DFT-HSE06 run on BaVAsO6 (P312), (11-20) surface, 5.0 Å film finished: E_vac − E_VBM = 8.83 eV
DFT-PBEsol run on HMnCl3, nanosheet finished: E_vac − E_VBM = 5.89 eV
SCAN+rVV10 run on (100) Cu2CdSiS4 surface (I-42m, tetragonal), film 13.5 angstroms in thickness finished: E_vac − E_VBM = 6.10 eV
DFT-r2SCAN run on (11-20) Cd2ZnSSe2 surface (P3m1, trigonal), film 6.2 angstroms in thickness finished: E_vac − E_VBM = 6.00 eV
DFT-r2SCAN run on (110) cubic ZnO2 surface, film 3.4 angstroms in thickness finished: E_vac − E_VBM = 6.42 eV
HISS run on GdCuO2 (R-3m), (11-20) surface, 5.4 Å film finished: E_vac − E_VBM = 4.58 eV
DFT-HSE06 run on (11-20) In2Ga2AsSb3 surface (P3m1, trigonal), film 4.4 angstroms in thickness finished: E_vac − E_VBM = 5.55 eV
DFT-r2SCAN run on (11-20) Al5As2Sb3 surface (R3m, rhombohedral), film 6.3 angstroms in thickness finished: E_vac − E_VBM = 5.28 eV
DFT-PBEsol run on (010) Rb2Cu2ZrS4 surface (C2/m, monoclinic), film 5.7 angstroms in thickness finished: E_vac − E_VBM = 3.05 eV
DFT-HSE06 run on (0001) CdO surface (P63/mmc, hexagonal), film 4.7 angstroms in thickness finished: E_vac − E_VBM = 5.98 eV
HISS run on TiS3 (Cmcm, orthorhombic), nanosheet, 1 ML finished: E_vac − E_VBM = 6.07 eV
DFT (LDA) run on (100) CaPb4S5 surface (Immm, orthorhombic), film 8.3 angstroms in thickness finished: E_vac − E_VBM = 4.73 eV